Calculated properties

Calculations on Cs1 K2 O5 Rb1 Sb2 [Cm] with r2SCAN yield a nearest neighbours (Sb–O) of 1.91 Å, a nearest neighbours (K–O) of 2.63 Å, a nearest neighbours (Rb–O) of 2.91 Å and a nearest neighbours (Cs–O) of 3.05 Å.

Calculations on Co1 Cr1 Se4 [P2/m] with r²SCAN+rVV10 yield a field gradient Vzz (Co) of 2.13 ×10²¹ V/m², a field gradient's asymmetry (Co) of 0.72, a quadrupole coupling size (Co) of 21.6 MHz, a highest NQR line (Co) of 4.38 MHz, a field gradient Vzz (Cr) of -0.63 ×10²¹ V/m² and a field gradient's asymmetry (Cr) of 0.74.

Calculations on N1 Sn2 Sr4 [I41/amd] with r2SCAN yield a nearest neighbours (Sr–N) of 2.52 Å and a nearest neighbours (Sn–Sn) of 3.47 Å.

With r2SCAN, we obtain for Ag4 Ba2 In3 Sn1 [P-4m2] a states at the Fermi level of 0.54 per eV per atom.